r²SCAN-D4//ωB97X-D3(BJ) run on gas-phase electron–InCl(PH3) collision process yielding the In(PH3)⁺ fragment ion, a neutral Cl atom and 2 free electrons (remark: not checked against measurements) finished: thermochemical threshold E_th(0 K) = 9.79 eV
r²SCAN run on amorphous InGaZnO4 (cooled at 270 K/ps), O atom (bonded to 2 Ga and 2 Zn; 3.97 Å from the defect) at an O vacancy (charge +2; the missing O was bonded to 3 In and 1 Zn; nearest metals In at 1.8 Å, Zn at 2.2 Å, In at 2.4 Å, In at 2.6 Å and Zn at 3.3 Å) (remark: not checked against measurements; a learned potential made the glass; includes a lasting rearrangement of the glass; without the cell's charged background, about 0.2 eV higher per unit of positive charge; with the core hole its sign may differ) finished: initial-state O 1s core-level shift (CLS) from the mean O binding energy in the defect-free film = 0.61 eV, initial-state ΔBE(O 1s) vs. the same atom without the defect = 0.06 eV
r²SCAN-D4//ωB97X-D3(BJ) run on reaction In(OAc)(g) + e⁻ → In⁺(g) + OAc(g) + 2e⁻ (remark: not checked against measurements) finished: thermochemical threshold E_th(0 K) = 10.01 eV
rev-vdW-DF2 run on HfCp2Cl2 adsorbed on bare W(110), 0.88 intact molecules per nm² (remark: at best metastable, as a reacted form is lower in r2SCAN+rVV10) finished: length of the shortest adsorbate-to-surface Cl-W bond = 2.53 Å